Simulation summary

When the (110) surface of IrNiSi2 (Pmc21) (8.7 Å film) is calculated with PBE, the vacuum work function is 4.6 eV.
When the point defect H_{N} in trigonal TaNbCN (P3m1) (x_H = 25%) is calculated with PBE, the unit cell dimension a is 3.003 Å, the lattice constant c is 5.792 Å, the average distance from the impurity site to the 6 nearest atoms is 2.304 Å and the volumetric strain based on volume per atom is 0.560 %.